DFT results

We ran r2SCAN on orthorhombic AlTiO3 (No. 62) ((001) plane strained biaxially by +4.5%, remaining dimensions unchanged) and found that its nearest-neighbor distance averaged over all atoms is 1.914 Å, its shortest Ti–neighbor distance in the first coordination shell is 1.942 Å and its maximum distance from Ti to its first-shell neighbors is 2.380 Å.

When LaPtAu2 (C2/c) (+0.8% uniaxial strain along [100]) is calculated with PBEsol, the DOS within ~0.2 eV of EF is 0.435 states/eV per atom, the strain energy per atom is 0.330 meV/atom and the uniaxial stress (tension positive) is 0.615 GPa.

When rhombohedral GaAlIn2Se6 (No. 160) (+1.5% axial strain along [11-20] at fixed cross-section) is calculated with r²SCAN+D3(BJ), the hole effective mass (harmonic mean over directions) is 0.703 m0, the strain energy per atom is 1.642 meV/atom and the uniaxial stress (tension positive) is 1.426 GPa.

When triclinic PdHf2S6 (No. 2) is calculated with HSE06+D3, the calculated minimum vertical band gap is 1.706 eV.